compound  symmetry  method  result
GeSb2Se3S  R3m  derived from perturbation theory for the dielectric response (r2SCAN)  largest principal refractive index 5.27; mean Born charge of Ge 5.16 e
TlCa2SbTe4  Cmmm, no. 65  derived from perturbation theory for the dielectric response (r2SCAN)  largest principal refractive index 4.29; mean Born charge of Sb 7.65 e
NaScTe2  R-3m, no. 166  derived from perturbation theory for the dielectric response (r2SCAN)  largest principal refractive index 3.01; largest principal Born charge of Sc 4.52 e
PdAsP  Cc, no. 9  derived from perturbation theory for the dielectric response (r2SCAN)  largest principal refractive index 4.67; mean Born charge of Pd -1.60 e
Ta3O7F  Pmmn  derived from perturbation theory for the dielectric response (r2SCAN)  largest principal refractive index 2.49; largest principal Born charge of Ta 9.77 e
BiSn2Se3Br  Cm, no. 8  derived from perturbation theory for the dielectric response (r2SCAN)  largest principal refractive index 4.04; mean Born charge of Bi 5.66 e
Ba3PtTe2  Immm, no. 71  derived from perturbation theory for the dielectric response (r2SCAN)  largest principal refractive index 2.57; mean Born charge of Pt -2.27 e
PbHgSnTe3  R3m, no. 160  derived from perturbation theory for the dielectric response (r2SCAN)  largest principal refractive index 4.58; mean Born charge of Pb 4.21 e
RbSbSe2  C2/c, no. 15  derived from perturbation theory for the dielectric response (r2SCAN)  largest principal refractive index 2.90; mean Born charge of Sb 2.71 e
cubic CaZrF6  Fm-3m  derived from perturbation theory for the dielectric response (r2SCAN)  largest principal refractive index 1.38; largest principal Born charge of Zr 4.50 e
ZrOF2·2H2O  Pnnm, no. 58  derived from perturbation theory for the dielectric response (r2SCAN)  largest principal refractive index 1.86; largest principal Born charge of Zr 7.99 e
WMoO6  Pc, no. 7  derived from perturbation theory for the dielectric response (r2SCAN)  largest principal refractive index 2.55; largest principal Born charge of Mo 9.46 e
VO2F  Cc  derived from perturbation theory for the dielectric response (r2SCAN)  largest principal refractive index 2.55; largest principal Born charge of V 7.81 e
K6PdTe2  Immm, no. 71  derived from perturbation theory for the dielectric response (r2SCAN)  largest principal refractive index 2.03; mean Born charge of Pd -1.40 e
Pb3Bi2Se6  R-3m, no. 166  derived from perturbation theory for the dielectric response (r2SCAN)  largest principal refractive index 4.28; mean Born charge of Pb 4.49 e
CsHfIO6  P2/c, no. 13  derived from perturbation theory for the dielectric response (r2SCAN)  largest principal refractive index 1.95; largest principal Born charge of Hf 7.34 e
bismuth selenide chloride (BiSeCl)  Pnma, no. 62  derived from perturbation theory for the dielectric response (r2SCAN)  largest principal refractive index 3.17; mean Born charge of Bi 4.08 e
dibismuth triselenide (Bi2Se3)  C2/m, no. 12  derived from perturbation theory for the dielectric response (r2SCAN)  largest principal refractive index 4.28; mean Born charge of Bi 6.24 e
TlPb2SbTe4  Cmmm, no. 65  derived from perturbation theory for the dielectric response (r2SCAN)  largest principal refractive index 5.23; mean Born charge of Sb 7.78 e
α-germanium(II) selenide  -  derived from perturbation theory for the dielectric response (r2SCAN)  largest principal refractive index 3.67; mean Born charge of Ge 2.59 e
Pb3SnTe4  R-3m, no. 166  derived from perturbation theory for the dielectric response (r2SCAN)  largest principal refractive index 5.27; mean Born charge of Pb 6.11 e
Ta2O5  Cmmm  derived from perturbation theory for the dielectric response (r2SCAN)  largest principal refractive index 2.44; largest principal Born charge of Ta 9.80 e
Pd3Sc2Te3  Imm2, no. 44  derived from perturbation theory for the dielectric response (r2SCAN)  largest principal refractive index 3.91; mean Born charge of Pd -1.15 e
Nb2Mo2O11  C2, no. 5  derived from perturbation theory for the dielectric response (r2SCAN)  largest principal refractive index 2.38; largest principal Born charge of Mo 9.10 e
Zr2MoO6F2  Cmm2, no. 35  derived from perturbation theory for the dielectric response (r2SCAN)  largest principal refractive index 2.35; largest principal Born charge of Zr 7.56 e
PbBi2Te2Se2  R-3m  derived from perturbation theory for the dielectric response (r2SCAN)  largest principal refractive index 4.54; mean Born charge of Pb 4.78 e
LiBiSe2  I41/amd  derived from perturbation theory for the dielectric response (r2SCAN)  largest principal refractive index 5.22; mean Born charge of Bi 8.11 e
ScPdP  F-43m  derived from perturbation theory for the dielectric response (r2SCAN)  largest principal refractive index 3.84; mean Born charge of Pd -2.00 e
Ba3Zr2Se3S4  I4/mmm  derived from perturbation theory for the dielectric response (r2SCAN)  largest principal refractive index 2.79; largest principal Born charge of Zr 7.95 e
K4HfTe3Cl2  Cmcm, no. 63  derived from perturbation theory for the dielectric response (r2SCAN)  largest principal refractive index 3.09; largest principal Born charge of Hf 10.91 e
ZrTi2S6  C2/m  derived from perturbation theory for the dielectric response (r2SCAN)  largest principal refractive index 3.92; largest principal Born charge of Zr 9.37 e
Bi2SnSe4  R-3m, no. 166  derived from perturbation theory for the dielectric response (r2SCAN)  largest principal refractive index 4.62; mean Born charge of Bi 5.65 e